Simulation summary

r2SCAN+D3(BJ) run on Hf2SSe2Te (P3m1), neutral Hf vacancy (next to 3 Se and 3 Te), 24-atom cell (remark: doubtful) finished: DOS near E_F (about ±0.4 eV) = 0.166 states/eV per atom
PBEsol run on ordered Ta₀.₅Nb₀.₅Al₃ (#123) finished: DOS near E_F (about ±0.4 eV) = 0.173 states/eV per atom
PBE run on MgPt₃N₃F₃ (#6) finished: DOS near E_F (about ±0.4 eV) = 0.328 states/eV per atom
PBE run on NbWCN (#156), Ta_{Nb}, 25% Ta finished: DOS near E_F (about ±0.4 eV) = 0.261 states/eV per atom
PBEsol run on ordered SnS₁.₅Te₀.₅ (#46), neutral V_{S} (site 2 of 2), 24-atom cell finished: DOS near E_F (about ±0.4 eV) = 0.196 states/eV per atom
LDA run on Li₄Pt₃Pd₃B₂ (#4), neutral Li_{Pt} (site 1 of 3), 24-atom cell finished: DOS near E_F (about ±0.4 eV) = 0.288 states/eV per atom
PBE run on MoCr₃O₈ (#6), N_{O} (site 1 of 8), 6.25% N (remark: doubtful: the cells may differ in a second way, such as a distortion that only some of them made, so their differences needn't come from the stated change) finished: DOS near E_F (about ±0.4 eV) = 0.307 states/eV per atom, spin polarisation near the Fermi level = 78.88 %, cell spin magnetic moment = 13.02 Bohr magnetons, max. atomic spin moment m_s = 1.982 Bohr magnetons
r2SCAN+rVV10 run on HfTiSSe₃ (#156), neutral V_{S}, 24-atom cell finished: DOS near E_F (about ±0.4 eV) = 0.324 states/eV per atom
r2SCAN run on ordered PtGe₀.₃₇₅Si₀.₆₂₅ (#8), neutral Ge_{Si} (next to 1 Ge, 6 Pt and 1 Si), 32-atom cell finished: DOS near E_F (about ±0.4 eV) = 0.240 states/eV per atom
r2SCAN+rVV10 run on V5S4 (I4/m), N substituting for S, 1 in 12 finished: DOS near E_F (about ±0.4 eV) = 0.598 states/eV per atom
r2SCAN run on TaWMo₂Si₈ (#47), neutral Ta_{Si} (next to 4 Mo, 5 Si and 1 Ta), 24-atom cell finished: DOS near E_F (about ±0.4 eV) = 0.212 states/eV per atom
PBEsol run on NbMoB4 (P6/mmm), neutral Nb vacancy, 24-atom cell finished: DOS near E_F (about ±0.4 eV) = 0.361 states/eV per atom
r2SCAN run on Zr₄Ni₂N (#227), Ti_{Zr} (6-fold site), 1 in 16 finished: DOS near E_F (about ±0.4 eV) = 0.886 states/eV per atom
LDA run on TaWS₂Se₂ (#156), neutral Sᵢ, 24-atom cell finished: DOS near E_F (about ±0.4 eV) = 0.305 states/eV per atom
PBE run on Ni₃Ga (#221) finished: DOS near E_F (about ±0.4 eV) = 0.924 states/eV per atom, spin polarisation near the Fermi level = -33.73 %, max. atomic spin moment m_s = 0.282 Bohr magnetons
rSCAN run on RhCuAl₄ (#97) finished: DOS near E_F (about ±0.4 eV) = 0.376 states/eV per atom
RPBE run on Ti₂CN (#166), neutral V_{Ti} (next to 3 C and 3 N), 32-atom cell finished: DOS near E_F (about ±0.4 eV) = 0.265 states/eV per atom
LDA run on InVP₂Br₂ (#187), Si_{P}, 25% Si finished: DOS near E_F (about ±0.4 eV) = 0.611 states/eV per atom
PBE+D3 run on InGaNAs (#160), neutral V_{In}, 28-atom cell finished: DOS near E_F (about ±0.4 eV) = 0.214 states/eV per atom
r2SCAN run on Re7B3 (P63mc), neutral Re vacancy (site 1 of 3), 40-atom cell finished: DOS near E_F (about ±0.4 eV) = 0.471 states/eV per atom
LDA run on ordered Hf₀.₆Zr₀.₄N (#166) finished: DOS near E_F (about ±0.4 eV) = 0.315 states/eV per atom
PBE run on AuNi₃Sn₄ (#10) finished: DOS near E_F (about ±0.4 eV) = 0.473 states/eV per atom
SCAN run on V₂TaNbO₈ (#21) finished: DOS near E_F (about ±0.4 eV) = 0.240 states/eV per atom, spin polarisation near the Fermi level = 90.65 %, max. atomic spin moment m_s = 1.839 Bohr magnetons
PBEsol run on Ni₃Cu₃Sn₂ (#25), Ag_{Cu} (site 2 of 2), 1 in 12 finished: DOS near E_F (about ±0.4 eV) = 0.527 states/eV per atom
r2SCAN run on CdPd7Si4 (P1), close pair (remark: doubtful: the cells may differ in a second way, such as a distortion that only some of them made, so their differences needn't come from the stated change) finished: DOS near E_F (about ±0.4 eV) = 0.256 states/eV per atom, defect–defect interaction energy (negative if attractive) = -0.753 eV
LDA run on TiSnSe₄ (#10) finished: DOS near E_F (about ±0.4 eV) = 0.357 states/eV per atom
r2SCAN+D3(BJ)-ATM run on ordered NbAs₀.₇₅P₀.₂₅ (#8), Sb_{P}, 1 in 6 finished: DOS near E_F (about ±0.4 eV) = 0.248 states/eV per atom
r2SCAN run on MgAg6Zn (P4/mmm) finished: DOS near E_F (about ±0.4 eV) = 0.275 states/eV per atom
PBE run on Hf₃ZrCN₃ (#160), neutral Zr_{Hf} (site 3 of 3), 32-atom cell finished: DOS near E_F (about ±0.4 eV) = 0.283 states/eV per atom
PBE+rVV10L run on Hf₄AlN₃ (#194), Si_{Al}, 25% Si finished: DOS near E_F (about ±0.4 eV) = 0.270 states/eV per atom
r2SCAN run on Si₄GeC₃ (#215), neutral V_{Ge}, 64-atom cell (remark: doubtful: the average over energy may be far from the value at the Fermi level itself, and can even change the other way) finished: DOS near E_F (about ±0.4 eV) = 0.043 states/eV per atom
r2SCAN run on alpha′-Ag₃In, neutral Oᵢ, 32-atom cell finished: DOS near E_F (about ±0.4 eV) = 0.277 states/eV per atom